DFT results

With MACE-MPA-0 (machine-learned potential), we obtain for trigonal ordered NbSe₀.₂₅S₁.₇₅ [P3m1] (remark: doubtful: it includes the strain energy of another functional's geometry) an enthalpy of mixing ΔH_mix from the P3̄m1 end members NbSe₂ and NbS₂ of -4.227 meV per atom.